DFT results

[HSE06-D3(BJ)//r2SCAN+rVV10] clean Si(001)-2x1, reaction SiH4(g) → SiH3* + H* (dissociative adsorption) at the two atoms of one dimer (bare Si and bare Si), 2.36 nm² cell (remark: r2SCAN+rVV10 missed its lab check on barriers): E_a from the adsorbed state = 0.26 eV, relative energy of the transition state (zero = separated reactants) = -0.24 eV, reverse activation energy = 2.03 eV
[r2SCAN on r2SCAN+rVV10 geometries] porous low-k organosilicate glass (SiCOH) with two methyl groups per three Si atoms (simulated as Si27C18O45H54), one H2 molecule, at one cell's bottleneck, centred 1.94 Å from the nearest atom of the undisturbed glass, closest contact H to H 2.32 Å (remark: not checked against measurements; the glass is a bond-switching model; one of the path's saddles is unconfirmed, so the barrier may be too low): overall permeation barrier along the optimal minimum-energy path (MEP) through the glass, referenced to the isolated gas species = 0.07 eV, energy barrier for diffusion along the easiest path through the glass (highest point minus lowest-energy site) = 0.10 eV